{"formula": "orthorhombic Ga₅AlP₄Bi₂", "sg": "No. 25", "xc": "PBEsol", "volume [Å3/atom]": 23.5}
{"formula": "tetragonal Cd₅S₃Te₂", "sg": "No. 119", "case": "-2.25% [001] uniaxial strain", "xc": "Stillinger-Weber (force field)", "volume [Å3/atom]": 28.0}
{"formula": "RbKTl2Br4", "sg": "P2/m", "xc": "r2SCAN", "volume [Å3/atom]": 38.2}
{"formula": "monoclinic AgZnInS₃", "sg": "No. 8", "xc": "r2SCAN", "volume [Å3/atom]": 22.8}